Simulation summary

* rutile titanium dioxide (P4_2/mnm), Cr_{Ti} center, charge -1, spin 3/2, about D2h symmetry, nucleus: Ti with 6 O at 1.93 to 2.02 Å, 3.54 Å from the atom with the most spin, mean of 4 alike: PBEsol on HSE06 geometries (remark: not checked against measurements) ⁴⁷Ti quadrupolar coupling constant -13.0 MHz
* AlN (aluminum nitride), Zr_{Al}-Ti_{Al} pair, charge -1, spin 1/2, about Cs symmetry, nucleus: Ti with 4 N at 2.01 to 2.09 Å, part of the defect, 2.66 Å from the atom with the most spin: DD-PBE0 on HSE06 geometries (remark: not checked against measurements; the ground state is unsure) ⁴⁷Ti quadrupolar coupling constant -36.7 MHz